First-principles data

Crystal & Space group & Case & Functional & Result \\
\hline
Ti$_3$W$_2$O$_{12}$ & No. 60 & interstitial Zn (Zn$_\text{i}$) & r2SCAN, against HSE06's band edges & energy separation between the deepest defect level and the nearest band edge 0.55 eV \\
Sc3RhO6 & R-3 & - & an optimally tuned hybrid (PBE-based) & tuned fraction of short-range exact exchange 19.2 %; spread of the Wannier function used for tuning 2.92 Å² \\
ZrZnAl2 & P4/mmm & - & r2SCAN meta-GGA & magnetic moment per atom 0.00 Bohr magnetons per atom \\
Cd15Be8NbO24 & P1 & - & r2SCAN meta-GGA & ρ$_{calc}$ 6.32 g/cm3; formation energy ΔE$_{cp}$ relative to the most competing phases 134 meV per atom; crystal binding energy relative to isolated atoms 4.31 eV per atom; total DOS at the Fermi energy 0.08 per eV per atom \\